{"formula": "vapor-phase ligand metathesis of Ru(CH3)Cl3 with Al(CH3)3 giving Ru(CH3)2Cl2 and Al(CH3)2Cl", "xc": "ωB97X-D3(BJ)", "remark": "a ground state's spin is unsure", "Ru–Cl bond distance (reacting bond, first reactant) [Å]": 2.17, "Mayer bond order in reactant 1 of the Ru–Cl bond involved in the reaction": 1.06, "Hirshfeld charge of Ru in the first reactant [e]": 0.51}
{"formula": "the transition state of the gas-phase ligand exchange RuCl4 + SiH2I2 → RuCl3I + SiH2ClI", "case": "singlet path", "xc": "ωB97X-D3(BJ)", "d(Ru–Cl) of the breaking bond [Å]": 2.23, "Mayer bond order of the breaking Ru–Cl bond": 0.79, "d(Si–I) of the breaking bond [Å]": 2.71, "Mayer bond order of the breaking Si–I bond": 0.69, "length of the developing ruthenium–iodine bond [Å]": 2.67, "forming-bond Ru-I Mayer BO": 0.71}
{"formula": "vapor-phase ligand metathesis of RuHCl(CO)3 with SiH4 giving RuH2(CO)3 and SiH3Cl", "xc": "ωB97X-D3(BJ)", "Ru–Cl bond distance (reacting bond, first reactant) [Å]": 2.33, "Mayer bond order in reactant 1 of the Ru–Cl bond involved in the reaction": 0.82, "Hirshfeld charge of Ru in the first reactant [e]": 0.27, "second reactant's reacting Si–H bond length [Å]": 1.48, "second-reactant Mayer bond order for the Si–H bond that undergoes reaction": 0.96, "Hirshfeld charge at the Si center of the second reactant [e]": 0.29}
{"formula": "the gas-phase insertion RuCl4 + SiF2 → Ru(SiClF2)Cl3", "xc": "ωB97X-D3(BJ)", "Ru–Cl distance in the product (broken bond) [Å]": 3.55, "BO_Mayer(Ru–Cl) of the broken bond in the product": 0.05, "r(Ru–Si) for the bond formed in the product [Å]": 2.25, "Mayer's bond order for the new ruthenium-silicon bond in the reaction product": 1.07, "r(Si–Cl) for the bond formed in the product [Å]": 2.02, "Mayer's bond order for the new silicon-chlorine bond in the reaction product": 1.21}